First-principles data

OsCuTlCl6 in #5 by r2SCAN+rVV10 → EFG tensor eigenvalue Vzz for Tl -7.85 ×10²¹ V/m², EFG asymmetry parameter η at the Tl site 0.14, EFG tensor eigenvalue Vzz for Cu -8.52 ×10²¹ V/m², EFG asymmetry parameter η at the Cu site 0.04, magnitude of e²qQ/h at the Cu site 45.3 MHz, highest ν_NQR(Cu) 22.7 MHz
AlYTe3 in #40 by r2SCAN+rVV10 → EFG tensor eigenvalue Vzz for Y -2.40 ×10²¹ V/m², EFG asymmetry parameter η at the Y site 0.90, EFG tensor eigenvalue Vzz for Al -0.75 ×10²¹ V/m², EFG asymmetry parameter η at the Al site 0.88, magnitude of e²qQ/h at the Al site 2.66 MHz, highest ν_NQR(Al) 0.717 MHz